First-principles data

According to hybrid DFT (HSE06), CaMoAsO6 in P312 (on the lattice of BaMoAsO6) (remark: without LO-TO splitting) has a highest zone-center phonon frequency of 719 cm⁻¹.
According to r2SCAN+rVV10, stannite copper manganese tin selenide in I-42m, tetragonal (+2% equibiaxial strain in (001)) has a net magnetic moment of 0.62 μB per atom.
According to hybrid DFT (HSE06), SnSi<sub>6</sub>C in Pm, monoclinic (-2.25% equibiaxial strain in (100)) has a volume of 17.8 Å³ per atom.
According to hybrid DFT (HSE06), TaTi<sub>5</sub>C<sub>3</sub> in R3, rhombohedral has a calculated band gap of 0.00 eV.